Calculated properties

1. B6Ni20Zn3 in Fm-3m: r²SCAN bulk modulus B_0 233 GPa
2. gamma-calcium orthogermanate: r²SCAN bulk modulus B_0 93 GPa
3. Mn3O6W in R-3: r²SCAN bulk modulus B_0 137 GPa
4. W7MoSe16 in P-6m2: r2SCAN+rVV10 bulk modulus B_0 52 GPa
5. Hf3O8Si in P-43m: r2SCAN+rVV10 bulk modulus B_0 258 GPa
6. AuGeY in P6_3mc: r²SCAN bulk modulus B_0 100 GPa
7. ThCo2Ga3 in P6/mmm: r²SCAN bulk modulus B_0 123 GPa
8. As3Sb2Se9 in P2_1/c: r2SCAN+rVV10 bulk modulus B_0 19 GPa
9. Co7Fe in Fm-3m: r²SCAN bulk modulus B_0 205 GPa
10. Cr2Ru in Fd-3m: GGA-PBEsol bulk modulus B_0 295 GPa
11. In2Li2Sn in P-3m1: r2SCAN+rVV10 bulk modulus B_0 38 GPa
12. Ag3CuS2 in I4_1/a: r²SCAN bulk modulus B_0 43 GPa